Computed values

formula	space group	functional	result
K2Al2SeSTe2	C2	HSE06	average nearest-neighbor distance around S (CN = 2) 2.262 Å; average nearest-neighbor distance around Se (CN = 2) 2.408 Å
OSSe6Si4	Cm, #8	HSE06+D3	average nearest-neighbor distance around S (CN = 2) 2.141 Å; average nearest-neighbor distance around O (CN = 2) 1.672 Å
CdBe2S3	Cc	HSE06	average nearest-neighbor distance around S (CN = 2) 2.123 Å
Ag2SSe4Sr2Zr	Cm, #8	HSE06	average nearest-neighbor distance around S (CN = 2) 2.610 Å; average nearest-neighbor distance around Se (CN = 2) 2.670 Å
ordered MoSnSe0.5S3.5	Pm, #6	r2SCAN+rVV10	average nearest-neighbor distance around S (CN = 2) 2.475 Å; average nearest-neighbor distance around Se (CN = 2) 2.559 Å
Sr2Y2Cu2SeSTe4	Amm2	r²SCAN	average nearest-neighbor distance around S (CN = 2) 2.467 Å
ordered P2Se1.5S1.5	P21, #4	HSE06+D3	average nearest-neighbor distance around S (CN = 2) 2.120 Å; average nearest-neighbor distance around Se (CN = 2) 2.273 Å
ordered In0.5Ga0.5Te0.25S0.75	Fmm2, #42	r²SCAN	average nearest-neighbor distance around S (CN = 2) 2.304 Å
ordered BaAg2SnSe0.5S2.5Te	P1, #1	PBEsol	average nearest-neighbor distance around S (CN = 2) 2.450 Å
Si4SeS3	P1	r2SCAN+rVV10	average nearest-neighbor distance around S (CN = 2) 2.157 Å